formula	symmetry	case	method	result
MgScPt	P31m	-	r2SCAN+SOC	N(E) within ~0.4 eV of EF 0.691 states/eV per atom
Zr3VSe8	#166	-	vdW-DF	N(E) within ~0.4 eV of EF 0.400 states/eV per atom; spin polarization ratio near the Fermi energy 70.39 %; largest on-site spin moment 1.501 μB
Sn2PtS6	#12	2D sheet, 1-layer	r2SCAN+D3(BJ)	average nearest-neighbor distance 2.463 Å; thickness excluding van der Waals radii 2.980 Å; a 3.617 Å; cell parameter along the b axis 18.70 Å
BeZnSe2	#31	-	r2SCAN	ΔHf -0.87 eV/atom